{"formula": "GeLiSm", "sg": "P-62m", "xc": "r2SCAN meta-GGA", "interband ε2 (0.5 eV)": 14, "interband ε2 (0.75 eV)": 12, "interband ε2 (1 eV)": 11, "interband ε2 (1.25 eV)": 13, "interband ε2 (1.5 eV)": 16, "interband ε2 (2 eV)": 22}